formula & symmetry & system & theory & remark & energy of substitution [eV] \\
\hline
enargite (Cu₃AsS₄) & - & W-on-As substitution, 1 in every 4 substituted & DFT-r2SCAN & - & -0.87 \\
Ti6MnIn2 & P-62m & Zn substituting for In, 1 in 6 & DFT (LDA) & doubtful: it includes the strain energy of another functional's geometry & 0.47 \\
As2 In7 P2 Sb3 & I-4m2, tetragonal & S-on-Sb substitution (site 1 of 2), 1 in every 6 substituted & PET-OMat-S (machine-learned potential) & - & -0.63 \\
In2GaAl3Sb6 & Pm & As substituting for Sb (site 4 of 6), 1 in 24 & DFT-PBEsol & - & -0.35 \\
D019 Ti₃Sn & P6₃/mmc, hexagonal & Ni-on-Sn substitution, 1 in every 6 substituted & MACE-MPA-0 (machine-learned potential) & - & 1.28 \\
In1 Ir4 Ti3 & P4/mmm, tetragonal & Cd-on-In substitution, 1 in every 4 substituted & BLYP & doubtful: it includes the strain energy of another functional's geometry & 0.04 \\
Pd2GeSi & P4mm & Ag substituting for Pd (10-fold site), 1 in 16 & r2SCAN+D3(BJ) & - & 1.96 \\
Ca1 Pd6 Sn6 & C2/m, monoclinic & Sb-on-Sn substitution (site 2 of 3), 1 in every 12 substituted & mBEEF & doubtful: it includes the strain energy of another functional's geometry & 0.25 \\
6R-TaSe₂ & R3m, rhombohedral & Te-on-Se substitution (site 1 of 4), 1 in every 16 substituted & r2SCAN+D3(BJ) & doubtful: the cells may differ in a second way, such as a distortion that only some of them made, so their differences needn't come from the stated change & 0.78 \\
Ge1 O6 Ti2 & P4₂/mnm, tetragonal & Hf-on-Ti substitution, 1 in every 8 substituted & r2SCAN+D3(BJ) & doubtful: it includes the strain energy of another functional's geometry & -0.96 \\
Al3 Pt1 Y4 & Pmm2, orthorhombic & Ga-on-Pt substitution, 1 in every 4 substituted & DFT-r2SCAN & - & 1.30 \\
Co5 Ge3 & P6₃/mcm, hexagonal & Pb-on-Ge substitution, 1 in every 12 substituted & DFT-HSE06 & doubtful: it includes the strain energy of another functional's geometry & 1.25 \\
Ge1 O4 Zr1 & I4₁/a, tetragonal & Pd-on-Ge substitution, 1 in every 4 substituted & PET-OMat-S (machine-learned potential) & - & 5.27 \\
Al1 Ga3 Sb4 & C222₁, orthorhombic & Ge-on-Sb substitution (next to 4 Ga), 1 in every 16 substituted & PET-OMAD-S (machine-learned potential) & - & 0.50 \\
Nb2 O8 Ti1 V1 & Imm2, orthorhombic & N-on-O substitution (site 1 of 4), 1 in every 24 substituted & r2SCAN+rVV10 & doubtful: it includes the strain energy of another functional's geometry & 3.11 \\
Au1 Ba2 & I4₁/amd, tetragonal & Pt-on-Au substitution, 1 in every 8 substituted & DFT-HSE06 & - & -0.65 \\
LaRhAsO & P4/nmm & Sb substituting for As, 1 in 8 & DFT-HSE06 & - & 0.49 \\
L12 TaCo₃ & - & Hf-on-Ta substitution, 1 in every 8 substituted & DFT-HSE06 & - & -0.06 \\
Pb3 S4 Sr1 & Cmmm, orthorhombic & Sb-on-S substitution (next to 5 Pb and 1 Sr), 1 in every 16 substituted & DFT-PBEsol & - & 2.48 \\
wurtzite ZnSe & P63mc & Be substituting for Zn, 1 in 24 & mBEEF & doubtful: it includes the strain energy of another functional's geometry & -0.10 \\
Ga5 In3 P8 & Fmm2, orthorhombic & Ge-on-Ga substitution (site 1 of 4), 1 in every 10 substituted & SevenNet-0 (machine-learned potential) & - & 0.74 \\
antiperovskite Ti₃InN & - & Al-on-In substitution, 1 in every 8 substituted & PET-OMat-S (machine-learned potential) & - & -0.52 \\
zincblende InSb & F-43m, cubic & Co-on-In substitution, 1 in every 16 substituted & DFT-r2SCAN & doubtful & 1.62 \\
Li1 Mn1 Sb1 & P4/nmm, tetragonal & Sn-on-Sb substitution, 1 in every 8 substituted & DFT (LDA) & doubtful: it includes the strain energy of another functional's geometry & 1.01 \\